ωB97M-V//ωB97X-D3(BJ) gives the gas-phase dissociation C2N2⁺ → CN⁺ + CN (parent molecule: cyanogen) (remark: not checked against measurements; unsure, as CCSD(T) disagrees) a fragmentation energy at 0 K of 7.09 eV.
r2SCAN on HSE06 geometries gives the (Al$_{Si}$–F$_{O}$) defect complex in quartz (silica) (space group P3$_2$21, trigonal) (charge -1, spin 1/2, about C1 symmetry, nucleus: O with 1 Si at 1.58 Å and 1 Al at 1.73 Å, 3.31 Å from the atom with the most spin) (remark: this charge is never the stable one) a ¹⁷O quadrupole coupling constant of -3.84 MHz and a site spin magnetisation (Voronoi-cell integration) of 0.041 electrons.
r²SCAN predicts that interstitial H at the (112)[1-10] symmetric tilt grain boundary in C11b MoSi2 (2.44 solute atoms per nm²) has a shortest H–Mo interatomic distance of 1.88 angstrom, a shortest H–Si interatomic distance of 2.30 angstrom, a q$_{Bader}$(H solute) of -0.29 e and a grain boundary expansion relative to the clean boundary, measured along the boundary normal of 0.01 angstrom.
detailed balance with unit sticking on optB88-vdW//rev-vdW-DF2 predicts that SiCl$_4$ adsorbed on the Co/Si-terminated CoSi(100) surface (remark: the same calculation in rev-vdW-DF2 missed its lab check on binding energies) has a log10 of the desorption rate constant in s⁻¹ at 200 °C of 9.0, a log10 of the desorption rate constant in s⁻¹ at 300 °C of 10.1 and a log10 of the desorption rate constant in s⁻¹ at 400 °C of 10.9.